PET-OMat-S (machine-learned potential) predicts that N₃Ta₂Zr (P3̄m1, trigonal) has a volume of 11.2 Å^3/atom.